First-principles data

According to HSE, Rb2ZnO2 [Ibam] has an energy of formation of -1.3 eV per atom.

According to GGA-PBEsol, YScNb2Ge2 [P4mm] has an energy of formation of -0.7 eV per atom.

At the DFT-LDA level, ZnHfSb [P4/nmm] (remark: doubtful: it includes the strain energy of another functional's geometry) shows an energy of formation of -0.3 eV per atom.

According to HSE, PtNi4Al5 [P4/mmm] has an energy of formation of -0.8 eV per atom.

According to vdW-DF-C09, Ag2FeSiS4 [Fmm2] (remark: doubtful: it includes the strain energy of another functional's geometry) has an energy of formation of -0.4 eV per atom.

According to r²SCAN, ScZrAuZn [P4mm] has an energy of formation of -0.5 eV per atom.

At the r²SCAN level, Cu3In2Ge [P6/mmm] shows an energy of formation of 0.1 eV per atom.

According to HSE, chalcopyrite MgGeSb2 has an energy of formation of -0.1 eV per atom.

At the optPBE-vdW level, GaAl4As3Bi2 [R3m] (remark: doubtful: it includes the strain energy of another functional's geometry) shows an energy of formation of -0.2 eV per atom.

According to HSE, Cs2SnCl2I2 [I4/mmm] has an energy of formation of -1.5 eV per atom.

According to HSE, YAgSSe [R-3m] has an energy of formation of -1.5 eV per atom.

At the r²SCAN level, YSc3As3S [Amm2] shows an energy of formation of -1.8 eV per atom.

According to WC, Li2Be2PAs [P4mm] has an energy of formation of -0.6 eV per atom.

At the mBEEF level, CsRb2Br3F6 [C2/m] shows an energy of formation of -2.0 eV per atom.

At the GGA-PBEsol level, ordered Ta0.5Nb0.5As0.5Sb0.5 [Pc] shows an energy of formation of -0.3 eV per atom.

According to DFT-LDA, CaZn3O4 [Pm-3m] has an energy of formation of -1.9 eV per atom.

According to r²SCAN, Mo2SiP [P4mm] has an energy of formation of -0.4 eV per atom.

According to SG4, AsSeCl [P3m1] (remark: doubtful: it includes the strain energy of another functional's geometry) has an energy of formation of -0.4 eV per atom.

At the GGA-PBEsol level, ordered In0.5Ga0.5As0.5Sb0.5 [Pmn21] shows an energy of formation of -0.1 eV per atom.

At the PET-OMAD-S (machine-learned potential) level, CdSnPAs [I212121] shows an energy of formation of -0.1 eV per atom.

According to r²SCAN, ordered In0.8Al0.2P0.2As0.8 [Imm2] has an energy of formation of -0.4 eV per atom.

At the r²SCAN level, Zr2GaBi3 [P-4m2] shows an energy of formation of -0.4 eV per atom.

According to optB88-vdW, CuAlTe2 [I-42d] has an energy of formation of -0.3 eV per atom.

According to r²SCAN, Ga3SeP2 [Immm] has an energy of formation of -0.2 eV per atom.